DFT results

crystal & space group & case & method & result \\
\hline
α-Ta & - & (001)-plane biaxial strain: +0.5% & spline MEAM (force field) & strain energy 0.759 meV per atom; average in-plane stress (σ$_{xx}$ + σ$_{yy}$)/2 (tensile > 0) 1.304 GPa \\
rhombohedral ZnBeS$_{2}$ & R3m, No. 160 & +1.5% axial strain in the [0001] direction & PET-MAD-S 1.6 (machine-learned potential) & strain energy 1.892 meV per atom; σ (uniaxial, tension positive) 2.386 GPa \\
cubic GaAs & - & ε$_{biax}$ = +3% in the (111) plane, all other strains zero & PBEsol & strain energy 20.55 meV per atom; average in-plane stress (σ$_{xx}$ + σ$_{yy}$)/2 (tensile > 0) 4.454 GPa \\
zinc-blende CdTe & F-43m, No. 216 & (001)-plane biaxial strain: -2% & Stillinger-Weber (force field) & strain energy 4.147 meV per atom; average in-plane stress (σ$_{xx}$ + σ$_{yy}$)/2 (tensile > 0) -0.983 GPa \\